hybrid DFT (HSE06) gives C₁₆H₁₆BrNO in P2₁, No. 4 a calculated band gap Eg of 4.4 eV.